Crystal & Symmetry & Method & Formation enthalpy [eV per atom] \\
\hline
Ca3AlNSb2 & Immm, No. 71 & r2SCAN & -1.02 \\